Calculations on a two-dimensional structure of MoO3 (+1% uniaxial strain in its plane, at right angles to a shortest lattice vector) with HSE03 yield a calculated minimum direct band gap of 4.059 eV. Calculations on ordered Cd0.5Mg0.5Te (No. 156) with LDA yield a calculated minimum direct band gap of 1.391 eV.